DFT results

1. LuFeGe2 (Cmcm): r2SCAN largest Lu–ligand distance in the first coordination shell 3.523 Å
2. Lu2Cr2C3 (C2/m), (100) biaxial strain, ε = -1.6%: r2SCAN largest Lu–ligand distance in the first coordination shell 2.510 Å, perpendicular strain ε_⊥ along the (100) normal 1.642 %
3. LaLuCu2O5 (Cm), ε_[010] = +3.6%, uniaxial: r2SCAN largest Lu–ligand distance in the first coordination shell 2.759 Å, avg. transverse strain ε_T -0.994 %
4. Lu2Br5 (P21/m), ε_[010] = +1.5%, uniaxial: r2SCAN+D3(BJ) largest Lu–ligand distance in the first coordination shell 3.049 Å, avg. transverse strain ε_T -0.527 %
5. LiLu2NbO6 (P21/c), -1.6% biaxial strain in the (010) plane: HSE06 largest Lu–ligand distance in the first coordination shell 2.725 Å, perpendicular strain ε_⊥ along the (010) normal 0.992 %
6. Lu2Mo2C3 (C2/m), -0.75% biaxial strain in the (001) plane: r2SCAN largest Lu–ligand distance in the first coordination shell 2.505 Å, perpendicular strain ε_⊥ along the (001) normal 0.551 %
7. LuVPO (Pmma), (100) biaxial strain, ε = -1%: HSE06 largest Lu–ligand distance in the first coordination shell 2.086 Å, perpendicular strain ε_⊥ along the (100) normal 0.565 %
8. Lu2ZnNi2 (Immm), ε_[100] = -1.5%, uniaxial: r2SCAN largest Lu–ligand distance in the first coordination shell 3.422 Å, avg. transverse strain ε_T 0.571 %
9. Lu6Se5 (C2/m), (001) biaxial strain, ε = -1.6%: r2SCAN largest Lu–ligand distance in the first coordination shell 2.884 Å, perpendicular strain ε_⊥ along the (001) normal 1.772 %
10. Lu2OS2 (P21/c), 10 GPa: r2SCAN largest Lu–ligand distance in the first coordination shell 2.193 Å, volumetric change -8.012 %
11. LuSe2 (Pmmn): PBEsol largest Lu–ligand distance in the first coordination shell 2.963 Å
12. Lu2O3 (Cmcm), -1% biaxial strain in the (010) plane: r2SCAN largest Lu–ligand distance in the first coordination shell 2.651 Å, perpendicular strain ε_⊥ along the (010) normal 0.678 %
13. Sr2LuBiO6 (C2/m), (010) biaxial strain, ε = +1.6%: HSE06 largest Lu–ligand distance in the first coordination shell 2.250 Å, perpendicular strain ε_⊥ along the (010) normal -1.083 %